We ran HSE06 ΔSCF on the mean line of the regular Ga atoms inside the amorphous InGaZnO4 in a stack of a-SiO₂-coated a-InGaZnO₄ (model structure 2) (remark: one small model of the interface) and found that its Ga 2p binding energy measured from the amorphous InGaZnO₄ valence-band maximum minus that of gaseous GaCl₃ measured from the vacuum level is -11.16 eV.